DFT results

Experimentally, FeHO2 (α (goethite), Pnma) has an ordered moment of 4 μB (for Fe). With HSE06, we obtain for FeHO$_{2}$ (#1) a calculated widest gap in the density of states around E$_{F}$ of 3.305 eV, a calculated E$_{LUMO}$ − E$_{HOMO}$ of 3.305 eV and a maximum local spin moment of 4.185 Bohr magnetons.
With PBEsol, we obtain for Cu$_{2}$IrMg$_{4}$ (#166) (remark: without LO-TO splitting) a highest-frequency Γ mode without LO–TO splitting of 317 cm-1.